Simulation summary

Crystal, Symmetry, System, Theory, Result
AgInBi2, #12, constrained to the AgInSn2 lattice, r2SCAN, density of states N(E) averaged over approximately E_F ± 0.2 eV 0.447 states/eV per atom; mean carrier speed at the Fermi energy 10.06 10⁵ m/s
As2Se3 (arsenic triselenide), -, "2D form, both in-plane lattice constants changed by +0.8%", PBE+D3, ionisation energy 5.5 eV
Cd2ZnTe3, #36, "+2% biaxial strain in (010), no Poisson relaxation", SevenNet-0 (machine-learned potential), E_strain 6.629 meV per atom; average in-plane stress (tensile positive) 1.497 GPa
GaB5N4P2, #156, -, GFN1-xTB (tight binding), density of states N(E) averaged over approximately E_F ± 0.4 eV 0.171 states/eV per atom
ordered GeS0.6Se1.4, #156, -, optB88-vdW, enthalpy of formation -0.2 eV per atom
Al3Nb3N8, #174, 15 GPa, vdW-DF2, computed minimum direct band gap 1.325 eV
Ti2Ru4RhAl3, #99, -, PBEsol, density ρ 8.323 g/cm^3; avg. NN distance r_NN 2.589 Å; a-axis length 3.021 Å; lattice parameter c 14.95 Å; average of the 14 shortest interatomic distances from the Rh site 2.800 Å
Li2SbNbO6, #146, -, PBE, atomic volume 11 Å³ per atom